Simulation summary

Formula	Case	Theory	Remark	Result
bare cubic TaN(100), distorted	reaction Mo(C6H6)2 → C12H11Mo* + H* (by C-H scission, on the surface's metal atoms), 1.54 nm² cell, gas at 10 Pa	transition-state theory on optB88-vdW//r2SCAN+rVV10	r2SCAN+rVV10 missed its lab check on sticking probabilities; a lower, reacted state exists; a structure isn't fully relaxed; its electronic state is in doubt; the ideal slab's distortion is peculiar to this cell; the saddle may be that of another motion; with estimated vibrations	log10 of the net rate per site in s⁻¹, ignoring competing reactions (150 °C) -8.6; log10 of the net rate per site in s⁻¹, ignoring competing reactions (250 °C) -7.1; log10 of the net rate per site in s⁻¹, ignoring competing reactions (350 °C) -6.1; log10 of the net rate per site in s⁻¹, ignoring competing reactions (450 °C) -5.3
non-crystalline SiO2 with 4.1 surface OH groups per square nanometer	reaction O-H* + TiBr4 → O-TiBr3* + HBr at a full inhibitor layer of (dimethylamino)trimethylsilane (bound by SiMe3(NMe2) + H* → SiC3H9* + C2H7N; 2.8 per nm²), less one molecule per cell,, 10 Pa gas pressure, 1.45 nm² cell	transition-state theory on rev-vdW-DF2//r2SCAN+rVV10	not checked against measurements; one patch of a glass that a learned potential made; the slab has a lower form; with estimated vibrations	log10 of the net rate per site in s⁻¹, ignoring competing reactions (250 °C) -3.7; log10 of the net rate per site in s⁻¹, ignoring competing reactions (400 °C) -2.9; log10 of the net rate per site in s⁻¹, ignoring competing reactions (550 °C) -2.4
bare Ru(0001) surface	reaction HfCl4 → HfCl3* + Cl* at a full inhibitor layer of isopropanol (bound by iPrOH → C3H7O* + ½ H2; 3.8 per nm²), 10 Pa gas pressure, 1.57 nm² cell	transition-state theory on r2SCAN+rVV10	not checked against measurements; from a constrained structure, not a true saddle; the inhibitors move aside, over an unknown barrier; the top may be a constrained point on the way into the layer; with estimated vibrations	log10 of the net rate per site in s⁻¹, ignoring competing reactions (250 °C) 1.0; log10 of the net rate per site in s⁻¹, ignoring competing reactions (350 °C) 0.8
bare W(110) surface	reaction Hf(NMe2)4 → C8H23HfN4* + H* (by C-H scission; Hf(NMe2)4 = tetrakis(dimethylamido)hafnium) at a full inhibitor layer of 1-octanethiol (bound by OctSH → C8H17S* + ½ H2; 6.1 per nm²), less one molecule per cell,, 10 Pa gas pressure, 1.48 nm² cell	transition-state theory on optB88-vdW//r2SCAN+rVV10	not checked against measurements; from a constrained structure, not a true saddle; the final products' energy is unknown; the inhibitors move aside, over an unknown barrier; with estimated vibrations	log10 of the net rate per site in s⁻¹, ignoring competing reactions (150 °C) -60.3; log10 of the net rate per site in s⁻¹, ignoring competing reactions (250 °C) -50.1; log10 of the net rate per site in s⁻¹, ignoring competing reactions (350 °C) -43.1
bare W-terminated WC(0001)	reaction Hf(NMe2)4 → C8H23HfN4* + H* (by C-H scission; Hf(NMe2)4 = tetrakis(dimethylamido)hafnium) at a full inhibitor layer of aniline (bound by aniline → C6H6N* + ½ H2; 3.4 per nm²), less one molecule per cell,, 10 Pa gas pressure, 0.88 nm² cell	transition-state theory on r2SCAN+rVV10	not checked against measurements; assumes that the H is carried off; crowded by its periodic images; the layer has a lower form; with estimated vibrations	log10 of the net rate per site in s⁻¹, ignoring competing reactions (150 °C) 3.4; log10 of the net rate per site in s⁻¹, ignoring competing reactions (250 °C) 1.5; log10 of the net rate per site in s⁻¹, ignoring competing reactions (350 °C) 0.1
amorphous HfO2 with a surface F density of 6.7 nm⁻²	reaction Ru(dmbd)(CO)3 → Ru(dmbd)(CO)2* + CO (Ru(dmbd)(CO)3 = tricarbonyl(2,3-dimethylbutadiene)ruthenium), 10 Pa gas pressure, 1.19 nm² cell	transition-state theory on HSE06-D3(BJ)//r2SCAN+rVV10	r2SCAN+rVV10 missed its lab check on sticking probabilities; one patch of a glass that a learned potential made; the slab has a lower form	log10 of the net rate per site in s⁻¹, ignoring competing reactions (150 °C) -4.2; log10 of the net rate per site in s⁻¹, ignoring competing reactions (250 °C) -3.7; log10 of the net rate per site in s⁻¹, ignoring competing reactions (350 °C) -3.4; log10 of the net rate per site in s⁻¹, ignoring competing reactions (450 °C) -3.1
bare Mo(110)	reaction ZnEt2 → C4H9Zn* + H* (by C-H scission; ZnEt2 = diethylzinc) at a full inhibitor layer of butanethiol (bound by BuSH → C4H9S* + ½ H2; 5.9 per nm²), less one molecule per cell,, 1.54 nm² cell, gas at 10 Pa	transition-state theory on r2SCAN+rVV10	not checked against measurements; from a constrained structure, not a true saddle; other bonds change too; the top may be a constrained point on the way into the layer; with estimated vibrations	log10 of the net rate per site in s⁻¹, ignoring competing reactions (150 °C) 2.0; log10 of the net rate per site in s⁻¹, ignoring competing reactions (250 °C) 1.5; log10 of the net rate per site in s⁻¹, ignoring competing reactions (350 °C) 1.1
model of the native oxide film on cobalt, wurtzite CoO(0001) with bridging OH at a surface density of 5.7 nm⁻²	reaction O-H* + Hf(NMe2)4 → O-Hf(NMe2)3* + HNMe2 (Hf(NMe2)4 = tetrakis(dimethylamido)hafnium) at a full inhibitor layer of 3-hexyne (bound by hexyne + H* → C6H11*; 2.8 per nm²), 10 Pa gas pressure, 1.40 nm² cell	transition-state theory on optB88-vdW//r2SCAN+rVV10	not checked against measurements; from a constrained structure, not a true saddle; the final products' energy is unknown; this method nearly closes the oxide's gap; with estimated vibrations	log10 of the net rate per site in s⁻¹, ignoring competing reactions (150 °C) -45.4; log10 of the net rate per site in s⁻¹, ignoring competing reactions (250 °C) -37.7; log10 of the net rate per site in s⁻¹, ignoring competing reactions (350 °C) -32.5
hydroxylated rutile SnO2(110) with terminal and bridging OH at 4.7 and 4.7 per nm² respectively	reaction O-H* + MoCl5 → O-MoCl4* + HCl at a full inhibitor layer of (dimethylamino)trimethylsilane (bound by SiMe3(NMe2) + H* → SiC3H9* + C2H7N; 2.3 per nm²), 10 Pa gas pressure, 1.29 nm² cell	transition-state theory on optB88-vdW//r2SCAN+rVV10	not checked against measurements; a higher saddle may lie on the way; from a constrained structure, not a true saddle; sensitive to the slab's thickness; with estimated vibrations	log10 of the net rate per site in s⁻¹, ignoring competing reactions (250 °C) -16.2; log10 of the net rate per site in s⁻¹, ignoring competing reactions (400 °C) -12.8; log10 of the net rate per site in s⁻¹, ignoring competing reactions (550 °C) -10.5
amorphous Al2O3 with a surface F density of 7.2 nm⁻²	reaction [C6H6N]H* + Ru(EtCp)2 → [C6H6N]Ru(EtCp)* + EtCpH (Ru(EtCp)2 = bis(ethylcyclopentadienyl)ruthenium) at a full inhibitor layer of aniline (bound by aniline → aniline*; 0.9 per nm²), 10 Pa gas pressure, 1.11 nm² cell	transition-state theory on optB88-vdW//r2SCAN+rVV10	not checked against measurements; an unconfirmed saddle; one patch of a glass that a learned potential made; the separated products may be too high; the slab has a lower form; with estimated vibrations	log10 of the net rate per site in s⁻¹, ignoring competing reactions (150 °C) -13.5; log10 of the net rate per site in s⁻¹, ignoring competing reactions (250 °C) -10.2; log10 of the net rate per site in s⁻¹, ignoring competing reactions (350 °C) -8.3
bare Cu(100) surface	reaction Hf(NMe2)4 → Hf(NMe2)3* + NMe2* (Hf(NMe2)4 = tetrakis(dimethylamido)hafnium) at a full inhibitor layer of aniline (bound by aniline → C6H6N* + ½ H2; 3.9 per nm²), 10 Pa gas pressure, 1.01 nm² cell	transition-state theory on rev-vdW-DF2//r2SCAN+rVV10	not checked against measurements; a higher saddle may lie on the way; a lower path may exist; an unconfirmed saddle; the inhibitors move aside, over an unknown barrier; the product can fall back, so it assumes a further step that takes 1 s; with estimated vibrations	log10 of the net rate per site in s⁻¹, ignoring competing reactions (150 °C) -34.4; log10 of the net rate per site in s⁻¹, ignoring competing reactions (250 °C) -30.1; log10 of the net rate per site in s⁻¹, ignoring competing reactions (350 °C) -28.2
bare NiAl(110) slab	reaction Hf(NEtMe)4 → C12H31HfN4* + H* (by C-H scission; Hf(NEtMe)4 = tetrakis(ethylmethylamido)hafnium), 10 Pa gas pressure, 0.92 nm² cell	transition-state theory on r2SCAN+rVV10	this method missed its lab check on sticking probabilities; assumes that the H is carried off; crowded by its periodic images; with estimated vibrations	log10 of the net rate per site in s⁻¹, ignoring competing reactions (150 °C) 4.1; log10 of the net rate per site in s⁻¹, ignoring competing reactions (250 °C) 4.1; log10 of the net rate per site in s⁻¹, ignoring competing reactions (350 °C) 4.0; log10 of the net rate per site in s⁻¹, ignoring competing reactions (450 °C) 3.7
bare Pt(111)	reaction Ru(tmm)(CO)3 → C7H5O3Ru* + H* (by C-H scission; Ru(tmm)(CO)3 = tricarbonyl(trimethylenemethane)ruthenium) at a full inhibitor layer of butanal (bound by butanal → C4H7O* + ½ H2; 5.4 per nm²), 1.67 nm² cell, gas at 10 Pa	transition-state theory on rev-vdW-DF2//r2SCAN+rVV10	not checked against measurements; a higher saddle may lie on the way; an unconfirmed saddle; assumes that the H is carried off; the inhibitors move aside, over an unknown barrier; the reference layer relaxed to a lower form; with estimated vibrations	log10 of the net rate per site in s⁻¹, ignoring competing reactions (150 °C) -38.7; log10 of the net rate per site in s⁻¹, ignoring competing reactions (250 °C) -31.7; log10 of the net rate per site in s⁻¹, ignoring competing reactions (350 °C) -26.9
OH/H-terminated Si(100)-(2×1) (one of each per dimer, all OH on the same side of the dimer row)	reaction O-[C3H9Si]* + HfCl4 → O-HfCl3* + [C3H9Si]Cl at a full inhibitor layer of (dimethylamino)trimethylsilane (bound by SiMe3(NMe2) + H* → SiC3H9* + C2H7N; 3.4 per nm²), less one molecule per cell,, 10 Pa gas pressure, 1.18 nm² cell	transition-state theory on ωB97M-V//r2SCAN+rVV10	not checked against measurements; with estimated vibrations	log10 of the net rate per site in s⁻¹, ignoring competing reactions (150 °C) -13.3; log10 of the net rate per site in s⁻¹, ignoring competing reactions (250 °C) -10.7; log10 of the net rate per site in s⁻¹, ignoring competing reactions (350 °C) -9.1
bare TiN(100) slab	reaction LaCp3 → C15H14La* + H* (by C-H scission, on the surface's metal atoms; LaCp3 = tris(cyclopentadienyl)lanthanum) at a full inhibitor layer of butanethiol (bound by BuSH → C4H9S* + ½ H2; 5.6 per nm²), 10 Pa gas pressure, 1.78 nm² cell	transition-state theory on optB88-vdW//r2SCAN+rVV10	not checked against measurements; from a constrained structure, not a true saddle; other bonds change too; the final products' energy is unknown; the inhibitors move aside, over an unknown barrier; the reference layer relaxed to a lower form; with estimated vibrations	log10 of the net rate per site in s⁻¹, ignoring competing reactions (150 °C) -71.3; log10 of the net rate per site in s⁻¹, ignoring competing reactions (250 °C) -57.9; log10 of the net rate per site in s⁻¹, ignoring competing reactions (350 °C) -48.8
amorphous TiO2 with 4.1 OH per nm²	reaction O-H* + HfCl4 → O-HfCl3* + HCl at a full inhibitor layer of trimethoxy(propyl)silane (bound by Si(nPr)(OMe)3 + H* → SiC5H13O2* + CH4O; 2.0 per nm²), 1.46 nm² cell, gas at 10 Pa	transition-state theory on optB88-vdW//r2SCAN+rVV10	not checked against measurements; from a constrained structure, not a true saddle; one patch of a glass that a learned potential made; the rate leaves out the wait in a deeper state, so may be far too fast; the top may be a constrained point on the way into the layer; with estimated vibrations	log10 of the net rate per site in s⁻¹, ignoring competing reactions (250 °C) 4.0; log10 of the net rate per site in s⁻¹, ignoring competing reactions (350 °C) 3.8
amorphous MoO3 with 4.1 OH per nm² (a model of molybdenum's native oxide)	reaction Mo(MeCp)(CO)2(NO) → Mo(CO)2(NO)* + MeCp* (Mo(MeCp)(CO)2(NO) = dicarbonyl(methylcyclopentadienyl)(nitrosyl)molybdenum), 1.46 nm² cell, gas at 10 Pa	transition-state theory on HSE06-D3(BJ)//r2SCAN+rVV10	r2SCAN+rVV10 missed its lab check on sticking probabilities; a lower path may exist; a structure isn't fully relaxed; one patch of a glass that a learned potential made; other bonds change too; the saddle may be that of another motion; with estimated vibrations	log10 of the net rate per site in s⁻¹, ignoring competing reactions (150 °C) -19.0; log10 of the net rate per site in s⁻¹, ignoring competing reactions (250 °C) -15.8; log10 of the net rate per site in s⁻¹, ignoring competing reactions (350 °C) -13.7; log10 of the net rate per site in s⁻¹, ignoring competing reactions (450 °C) -12.8
amorphous Si3N4 with surface densities of 4.3 NH2 and 4.3 NH per nm²	reaction [C6H5O]* + MoCl5 → Cl* + [C6H5O]MoCl4 at a full inhibitor layer of phenol (bound by phenol → C6H5O* + H*; 1.7 per nm²), less one molecule per cell,, 10 Pa gas pressure, 1.16 nm² cell	transition-state theory on r2SCAN+rVV10	not checked against measurements; from a constrained structure, not a true saddle; its edge-sharing tetrahedra may be unusually reactive; its electronic state is in doubt; one patch of a glass that a learned potential made; the slab has a lower form; with estimated vibrations	log10 of the net rate per site in s⁻¹, ignoring competing reactions (250 °C) -11.9; log10 of the net rate per site in s⁻¹, ignoring competing reactions (400 °C) -9.6; log10 of the net rate per site in s⁻¹, ignoring competing reactions (550 °C) -8.3
hydroxylated hexagonal La2O3(0001), with 10.0 OH per nm²	reaction [C4H9S]* + Ru(tmm)(CO)3 → [C4H9S]Ru(tmm)(CO)2* + CO (Ru(tmm)(CO)3 = tricarbonyl(trimethylenemethane)ruthenium) at a full inhibitor layer of butanethiol (bound by BuSH + OH* → C4H9S* + H2O; 5.8 per nm²), 1.20 nm² cell, gas at 10 Pa	transition-state theory on r2SCAN+rVV10	not checked against measurements; from a constrained structure, not a true saddle; the final products' energy is unknown; the slab has a lower form; the surface has many forms, and lower ones may exist; with estimated vibrations	log10 of the net rate per site in s⁻¹, ignoring competing reactions (150 °C) -69.7; log10 of the net rate per site in s⁻¹, ignoring competing reactions (250 °C) -56.6; log10 of the net rate per site in s⁻¹, ignoring competing reactions (350 °C) -47.7
amorphous WO3 with 4.1 OH per nm² (a model of tungsten's native oxide), carrying the product of O-H* + Ru(C6H6)(chd) → O-Ru(C6H6)(chd·H)*	reaction Ru(C6H6)(chd·H)* + H2 → RuH(C6H6)* + chd·H2, 10 Pa gas pressure, 1.46 nm² cell	transition-state theory on rev-vdW-DF2//r2SCAN+rVV10	not checked against measurements; a lower path may exist; one patch of a glass that a learned potential made; other bonds change too; with estimated vibrations	log10 of the net rate per site in s⁻¹, ignoring competing reactions (150 °C) -1.9; log10 of the net rate per site in s⁻¹, ignoring competing reactions (250 °C) -0.7; log10 of the net rate per site in s⁻¹, ignoring competing reactions (350 °C) 0.2; log10 of the net rate per site in s⁻¹, ignoring competing reactions (450 °C) 0.8